Simulation summary

sliding α-In$_2$Se$_3$ vdW bilayer (inner cation planes fourfold coordinated, initial stacking AcBbA BcCaB, final stacking AcBbA CaAbC), strain: -1% biaxial, stacking order: bottom → top, anions: uppercase by r2SCAN+rVV10 (remark: not checked against measurements) => magnitude of the electrostatic potential step across a lone α-In2Se3 layer on this lattice 1.379 V, 2D elastic stiffness constant C$_{11}$ of the monolayer 80.3 N/m, 2D elastic stiffness constant C$_{12}$ of the monolayer 33.8 N/m
Al-terminated Al$_3$Ti(110) with an adlayer of CH$_3$CH(CH$_3$)O, surface cell area 1.4 nm² by optB88-vdW//rev-vdW-DF2 (remark: not checked against measurements; the surface itself rearranges; may be far too high, as forms that rebuild the surface were set aside) => mean formation energy per adsorbate at 6.4 per nm², referenced to CH$_4$(g), H$_2$O(g) and H$_2$(g) 1.16 eV
4H-SiC [P63mc], Al on C's site, 4H polytype, hexagonal (h) C site, charge -1, no free-carrier scattering, 1e20 defects/cm³ by r2SCAN + T-matrix and Boltzmann transport (remark: this method missed its lab check on dopants that give free carriers) => mean phonon-defect scattering rate at 2 THz (mass perturbation only) 0.021 ns⁻¹, mean phonon-defect scattering rate at 3 THz (mass perturbation only) 0.11 ns⁻¹, mean phonon-defect scattering rate at 4 THz (mass perturbation only) 0.38 ns⁻¹, mean phonon-defect scattering rate at 6 THz (mass perturbation only) 2.5 ns⁻¹, mean phonon-defect scattering rate at 8 THz (mass perturbation only) 15 ns⁻¹, mean phonon-defect scattering rate at 12 THz (mass perturbation only) 11 ns⁻¹
a free-standing (011) film of 8 cation layers cut from polar orthorhombic (Pca21) HfO2, polar axis c, with 1 × (O replaced by NH) on each face per 37 Å² cell by HSE06 on r2SCAN+rVV10 geometries (remark: not checked against measurements; it may have no barrier to the lower form; sensitive to the arrangement of H; only metastable; the k-mesh can miss a band edge) => electron affinity from the bulk CBM at the positive polar surface 0.01 eV, electron affinity E$_{vac}$ − E$_C$ (bulk E$_C$, surface with negative bound polarization charge) 1.38 eV
bare Cu(111), ordered monolayer of the phosphonic acid C18H39O3P (R-PO(OH)2 → RPO3H* + ½ H2, R = octadecyl), 3.64 molecules per nm², 1 per cell by rev-vdW-DF2 => number of gauche dihedrals in the tail chains 0 per cell, mean number of adsorbate–substrate bonds 3 per molecule, average adsorbate–substrate bond length d(O–Cu) 2.17 Å
AsFBr⁺ → Br⁺ + AsF in the gas phase by ωB97M-V//ωB97X-D3(BJ) (remark: not checked against measurements) => energy of dissociation at 0 K 5.73 eV
gaseous SiH3(iPr)⁺, doublet, cation of: isopropylsilane by ωB97X-D3(BJ) => center–ligand internuclear distance R(Si–H) 1.472 Å, center–ligand internuclear distance R(Si–C) 2.145 Å, smallest angle between Si–C and Si–H bonds at the same Si atom 100 °, largest ∠C–Si–H 101 °, minimum H-Si-H angle 116 °, maximum bond angle θ(H-Si-H) 117 °
reaction GaCl$_2$(NC$_4$H$_8$)(g) + e⁻ → GaCl$_2$(g) + NC$_4$H$_8$⁻(g), ligand: pyrrolidino by ωB97M-V//ωB97X-D3(BJ) (remark: not checked against measurements) => thermochemical onset at 0 K 2.58 eV
a 6-atom Ir cluster on bare TiC(100), unreacted with the surface by RPBE (remark: the same calculation in r2SCAN+rVV10 missed its lab check; a larger cell may hold a lower, longer shape) => energy of the heaped or upright form less the flat-lying form 0.82 eV
gas-phase dissociative ionization e⁻ + SnMe(NMe2) → Sn(NMe2)⁺ + CH3 + 2 e⁻ by ωB97M-V//ωB97X-D3(BJ) (remark: not checked against measurements) => thermochemical onset at 0 K 8.78 eV
complexation reaction [Si(OH)$_4$] + C$_9$H$_7$NO ⇌ [Si(C$_9$H$_6$NO)(OH)$_3$] + H$_2$O in aqueous medium, ligand, in any protonation state: 8-hydroxyquinolinate by ωB97M-V/SMD//B3LYP-D4 with 12 explicit outer waters plus a DLPNO-CCSD(T) correction found without them (remark: not checked against measurements, and ωB97M-V/SMD's mean absolute error on binding constants is 1.8 log units) => base-10 logarithm of the equilibrium constant at 25 °C -2.1
ZnTe (zinc telluride) [No. 216], B incorporated on the Zn sublattice by r2SCAN+rVV10 with HSE06 band edges (remark: a further charge may be stable; this method missed its lab check) => highest stable defect charge state 1 e, lowest stable charge state q -1 e
Al$_3$Sc (scandium trialuminide) [No. 221], off-stoichiometric, +0.2 at.% Al by PBEsol + dilute-defect thermodynamics (remark: the same calculation in r2SCAN missed its lab check on diffusion in compounds; a lower path may exist) => effective diffusion activation energy at 300 °C, Sc-site vacancy mechanism, E$_f$ + E$_m$ 3.54 eV, effective diffusion activation energy at 300 °C, divacancy mechanism, including formation and migration terms 3.55 eV
amorphous mixed oxide of indium, gallium and zinc in the atomic proportions 1:2:1, O atom (bonded to 1 In, 2 Ga and 1 Zn; 3.38 Å from the defect) at an O vacancy holding one H (charge -1; as H on metal; the missing O was bonded to 1 In and 2 Ga; nearest metals Ga at 1.9 Å, In at 2.5 Å, Ga at 2.7 Å, In at 3.0 Å and In at 3.6 Å) by r2SCAN (remark: not checked against measurements; a learned potential made the glass; metals trap two of the electrons, and in HSE06 such forms are almost never as stable as charge +1; includes a lasting rearrangement of the glass; without the cell's charged background, about 0.2 eV higher per unit of positive charge; with the core hole its sign may differ) => initial-state O 1s core-level binding energy shift relative to the O average in the defect-free film -0.31 eV, initial-state O 1s core-level binding energy shift relative to the same atom in the defect-free structure -0.26 eV
InGaZnO4 (R3m) with Ta on 11.1% of the Ga sites (1.4×10²¹ cm⁻³), crystal with Ga and Zn in separate layers, periodic array of neutral dopants, at the undoped r2SCAN lattice, no spin-orbit coupling by HSE06 on r2SCAN geometries (remark: this method missed its lab check) => calculated ΔE$_g$ on doping (host-like band edges) -0.137 eV
HfF4(100), reaction HfI* + F* + HI(g) → HfI2* + HF(g) at a top Hf atom (originally bonded to 6 F), 1.52 nm² cell by RPBE//r2SCAN+rVV10 (remark: not checked against measurements; a state may be metastable) => energy change on ligand uptake 1.07 eV
amorphous mixed oxide of indium, gallium and zinc in the atomic proportions 2:1:1, O atom (bonded to 1 In, 1 Ga and 1 Zn; 2.89 Å from the defect) at an O vacancy holding one H (charge -1; as H on metal; the missing O was bonded to 4 In; nearest metals In at 1.9 Å, In at 2.4 Å, In at 2.7 Å, In at 2.9 Å and In at 3.5 Å) by HSE06 on r2SCAN geometries (remark: such values missed their lab check; a learned potential made the glass; it may ionize in a larger cell; metals trap two of the electrons, and in HSE06 such forms are almost never as stable as charge +1) => ¹⁷O quadrupolar coupling constant C_Q 2.57 MHz
isolated neutral Mn–Zn atom pair, b = 0 trajectory on the lowest electronic state found, as a function of relative translational energy by scalar-relativistic r2SCAN (remark: not checked against measurements) => minimum internuclear distance at a collision energy of 1 eV 2.072 Å, minimum internuclear distance at a collision energy of 3 eV 1.811 Å, minimum internuclear distance at a collision energy of 10 eV 1.520 Å, minimum internuclear distance at a collision energy of 30 eV 1.250 Å, minimum internuclear distance at a collision energy of 100 eV 0.973 Å, minimum internuclear distance at a collision energy of 300 eV 0.739 Å
ring-C6 adsorbed on Si-terminated tetragonal WSi2(112), ring-C6: a ring of bare carbon atoms by rev-vdW-DF2 (remark: the surface itself rearranges; a pose that displaces a surface atom is lower) => shortest interfacial C–Si bond, adsorbate C to surface Si 1.82 Å, shortest interfacial C–W bond, adsorbate C to surface W 2.29 Å, maximum C-C bond length within the adsorbate 1.42 Å
SiO$_2$/Si(110), mean line of the regular Si atoms inside the amorphous SiO2 in a stack by PBEsol ΔSCF on HSE06 geometries (remark: one small model of the interface; the frozen core made Si's shifts 12% too large in test molecules; includes this model's interface dipole) => silicon 2p binding energy minus its average over the interior of the Si layer 3.65 eV
wurtzite Ga$_{0.75}$Sc$_{0.25}$N doped with O (6.25% of anion sites), charge-compensated by cation vacancies (2.08% of cation sites), stress-free, Ga$_{35}$Sc$_{12}$N$_{45}$O$_3$ SQS supercell, one configuration by LDA (remark: not checked against measurements) => static dielectric constant perpendicular to c at fixed strain 10.42, ε$_{zz}$ (static, z ∥ c) at constant strain 13.14
V_O near the Al$_2$O$_3$/Al$_{0.25}$Ga$_{0.75}$N(0001) interface, Al$_2$O$_3$/Al$_{0.25}$Ga$_{0.75}$N interface #2 (N-polar, (000$\bar{1}$)), 3.2 Å on the amorphous Al$_2$O$_3$ side, bonded to 3 Al by HISS (remark: one site in one model; includes a wider rearrangement of the stack; not converged with the cell's size; a lower structure may be missing; the same calculation in HSE06 missed its lab check) => E(+2/+1) − E$_V$, with E$_V$ of Al$_{0.25}$Ga$_{0.75}$N 3.40 eV
reactant complex of the gas-phase reaction HfCpCl3 + Si(OH)2(OSiH3)2 → Hf(OSi(OH)(OSiH3)2)CpCl2 + HCl, singlet; second reactant: a molecular model of a geminal silanol; surface modeled: silica by ωB97X-D3(BJ) => S − ΣS(free reactants) at 298 K, 1 bar -223.4 J/(mol K), sum of Hirshfeld charges on the atoms of the first reactant -0.08 e
hexagonal lanthanum sesquioxide, defect pair of N incorporated on the O sublattice and H at an interstitial site, charge 0, on the O site with 6 La at 2.73 Å, atom: O with 4 La at 2.33 to 2.44 Å, 4.8 Å from the defect by HSE06 ΔSCF on r2SCAN geometries (remark: such values missed their lab check) => O 1s core-level shift relative to the same site in the perfect crystal 0.08 eV, O 1s core-level shift with respect to the site-averaged pristine bulk value 0.21 eV